crystal	system	functional	remark	energy of the initial state relative to the neutral dangling bond alone, H2 in the gas and a hole at the valence edge of 4H-SiC [eV]
C dangling bond back-bonded to three Si atoms near the interface of SiO2 on the polar (0001) and (000-1) faces of 4H-SiC	0.8 Å into the 4H-SiC from interface 2, the C face, (000-1), of 4H-SiC against SiO2, total charge +1, reaction: C-H + H on an anion → bare C + H2	r2SCAN	one path at one site in one model; the same calculation in HSE06 missed its lab check	-2.75